Computed values

- Ru(0001), with a quarter layer of O in hcp hollows (2×2), In atom (bonded to 3 C, and to 3 Ru of the surface) of intact adsorbed InMe3, coverage 0.99 per nm²: r2SCAN+rVV10 (remark: at best metastable, as a reacted form is lower) indium–carbon bond length 2.22 Å, shortest adsorbate–surface In–Ru distance 3.02 Å, d_max(In–Ru_surf) 3.03 Å, perpendicular height above the outermost heavy atom of the adsorbate-free substrate 1.5 Å
- clean GaAs(110), In atom (in C2H6In; bonded to 2 C, and to As of the surface) of reacted InMe3 (split into C2H6In (on As) and CH3 (on Ga)), surface coverage 0.74 nm⁻²: r2SCAN+rVV10 (remark: other products may be lower) indium–carbon bond length 2.16 Å, interatomic distance of the In-As bond (adsorbate to substrate) 2.64 Å, perpendicular height above the outermost heavy atom of the adsorbate-free substrate 1.3 Å
- bare Ir(111), In atom (in CH3In; bonded to C, and to 3 Ir of the surface) of reacted InMe3 (split into CH3In (on Ir) and 2 × CH3 (on Ir)), coverage 0.98 per nm²: r2SCAN+rVV10 (remark: other products may be lower) indium–carbon bond length 2.14 Å, shortest adsorbate–surface In–Ir distance 2.67 Å, d_max(In–Ir_surf) 2.74 Å, perpendicular height above the outermost heavy atom of the adsorbate-free substrate 2.2 Å
- α-cristobalite SiO2(101) surface with 4.9 single silanol groups per nm², In atom (in C2H8HfInO3; bonded to 2 C and 2 O) of the adsorbed product of the step Hf-O-H* + InMe3 → Hf-O-InMe2* + CH4 (earlier: HfCl4 binds at O-H and loses Cl as HCl, then H2O replaces the grafted group's Cl with OH, releasing HCl (three times)), surface coverage 0.61 nm⁻²: r2SCAN+rVV10 (remark: the product may have lower forms) indium–carbon bond length 2.14 Å, d_min(In–O) 2.14 Å, max. In-O bond distance 2.35 Å, perpendicular height above the outermost heavy atom of the adsorbate-free substrate 2.9 Å